Simulation summary

Task: estimate the SCAN result for Pb2HfNbO6 (space group I4mm) (at 5 GPa).
Answer: theoretical energy band gap 0.0 eV